Calculated properties

| Compound | Symmetry | Functional | Magnitude of the spin contribution to the chromium magnetic moment in the presence of SOC [μ_B] | Total spin magnetic moment with spin-orbit coupling [μB per formula unit] |
|---|---|---|---|---|
| BaCrUO6 | C2 | r2SCAN+U | 1.65 | 2.00 |